r2SCAN meta-GGA gives P substituting for Al at the Σ11 (113)[1-10] symmetric tilt grain boundary in L12 Al3Sc (solute coverage 0.9 atoms/nm²) (remark: not checked against measurements) a lowest segregation energy relative to the same kind of site in bulk Al3Sc (negative if bound) of -0.69 eV.